DFT results

WLu2O6 [P2/c] was studied in r²SCAN, where its B/G equals 2.10, its longitudinal sound velocity vL equals 5.49 km s⁻¹, its shear wave velocity equals 2.96 km s⁻¹, its average sound velocity equals 3.30 km s⁻¹, its Debye temperature equals 431 K and its κL,min equals 1.2 W m⁻¹ K⁻¹.

Within r²SCAN, AgAuSe2 [P21/c] (remark: metallic, and in good metals electrons carry most of the heat) is found to have a B/G of 3.18, a longitudinal sound velocity vL of 2.73 km s⁻¹, a shear wave velocity of 1.28 km s⁻¹, an average sound velocity of 1.45 km s⁻¹, a Debye temperature of 152 K and a κL,min of 0.37 W m⁻¹ K⁻¹.

ordered Zr0.5Ti0.5AsTe [Imm2] was studied in r²SCAN (remark: metallic, and in good metals electrons carry most of the heat), where its B/G equals 1.29, its longitudinal sound velocity vL equals 4.90 km s⁻¹, its shear wave velocity equals 3.03 km s⁻¹, its average sound velocity equals 3.34 km s⁻¹, its Debye temperature equals 357 K and its κL,min equals 0.78 W m⁻¹ K⁻¹.

C11H10N2O [Cc] was studied in r2SCAN+rVV10, where its B/G equals 2.01, its longitudinal sound velocity vL equals 3.89 km s⁻¹, its shear wave velocity equals 2.13 km s⁻¹, its average sound velocity equals 2.37 km s⁻¹, its Debye temperature equals 345 K and its κL,min equals 1.1 W m⁻¹ K⁻¹.

CuNbS2 [P63/mmc] was studied in r²SCAN, where its B/G equals 2.81, its longitudinal sound velocity vL equals 5.63 km s⁻¹, its shear wave velocity equals 2.76 km s⁻¹, its average sound velocity equals 3.10 km s⁻¹, its Debye temperature equals 353 K and its κL,min equals 0.90 W m⁻¹ K⁻¹.

CaMg4V3O12 [Cc] was studied in r2SCAN+U, where its B/G equals 1.96, its longitudinal sound velocity vL equals 7.65 km s⁻¹, its shear wave velocity equals 4.21 km s⁻¹, its average sound velocity equals 4.69 km s⁻¹, its Debye temperature equals 621 K and its κL,min equals 1.8 W m⁻¹ K⁻¹.

Fe2(PO4)3 [R-3c] was studied in r2SCAN+U, where its B/G equals 2.60, its longitudinal sound velocity vL equals 6.97 km s⁻¹, its shear wave velocity equals 3.52 km s⁻¹, its average sound velocity equals 3.94 km s⁻¹, its Debye temperature equals 482 K and its κL,min equals 1.3 W m⁻¹ K⁻¹.

Sr2CaSn2 [P4/mbm] was studied in r²SCAN (remark: metallic, and in good metals electrons carry most of the heat), where its B/G equals 1.34, its longitudinal sound velocity vL equals 3.98 km s⁻¹, its shear wave velocity equals 2.43 km s⁻¹, its average sound velocity equals 2.69 km s⁻¹, its Debye temperature equals 244 K and its κL,min equals 0.46 W m⁻¹ K⁻¹.

TiW3P6O24 [P1] was studied in r2SCAN+U, where its B/G equals 1.40, its longitudinal sound velocity vL equals 4.95 km s⁻¹, its shear wave velocity equals 3.00 km s⁻¹, its average sound velocity equals 3.31 km s⁻¹, its Debye temperature equals 411 K and its κL,min equals 1.1 W m⁻¹ K⁻¹.

TiBa2S4 [P21/m] was studied in r2SCAN+rVV10, where its B/G equals 2.09, its longitudinal sound velocity vL equals 3.79 km s⁻¹, its shear wave velocity equals 2.05 km s⁻¹, its average sound velocity equals 2.28 km s⁻¹, its Debye temperature equals 224 K and its κL,min equals 0.48 W m⁻¹ K⁻¹.

La2TiPd9 [P4/mmm] was studied in r²SCAN (remark: metallic, and in good metals electrons carry most of the heat), where its B/G equals 2.49, its longitudinal sound velocity vL equals 4.50 km s⁻¹, its shear wave velocity equals 2.30 km s⁻¹, its average sound velocity equals 2.58 km s⁻¹, its Debye temperature equals 297 K and its κL,min equals 0.76 W m⁻¹ K⁻¹.

Within r²SCAN, Zn15Pd2La2 [R-3m] (remark: metallic, and in good metals electrons carry most of the heat) is found to have a B/G of 2.05, a longitudinal sound velocity vL of 4.38 km s⁻¹, a shear wave velocity of 2.38 km s⁻¹, an average sound velocity of 2.66 km s⁻¹, a Debye temperature of 312 K and a κL,min of 0.79 W m⁻¹ K⁻¹.

Within r2SCAN+U, double perovskite MoCrCa2O6 is found to have a B/G of 1.99, a longitudinal sound velocity vL of 8.00 km s⁻¹, a shear wave velocity of 4.39 km s⁻¹, an average sound velocity of 4.90 km s⁻¹, a Debye temperature of 650 K and a κL,min of 1.9 W m⁻¹ K⁻¹.

Within r²SCAN, ordered Mg2PdIn0.5Ga0.5 [P-6m2] (remark: metallic, and in good metals electrons carry most of the heat) is found to have a B/G of 2.24, a longitudinal sound velocity vL of 4.77 km s⁻¹, a shear wave velocity of 2.52 km s⁻¹, an average sound velocity of 2.82 km s⁻¹, a Debye temperature of 315 K and a κL,min of 0.77 W m⁻¹ K⁻¹.

Within r²SCAN, TiRh3Ga2 [Cmmm] (remark: metallic, and in good metals electrons carry most of the heat) is found to have a B/G of 3.10, a longitudinal sound velocity vL of 5.54 km s⁻¹, a shear wave velocity of 2.63 km s⁻¹, an average sound velocity of 2.96 km s⁻¹, a Debye temperature of 366 K and a κL,min of 1.0 W m⁻¹ K⁻¹.

Rh2La3 [R-3] was studied in r²SCAN (remark: metallic, and in good metals electrons carry most of the heat), where its B/G equals 5.00, its longitudinal sound velocity vL equals 3.05 km s⁻¹, its shear wave velocity equals 1.21 km s⁻¹, its average sound velocity equals 1.37 km s⁻¹, its Debye temperature equals 137 K and its κL,min equals 0.34 W m⁻¹ K⁻¹.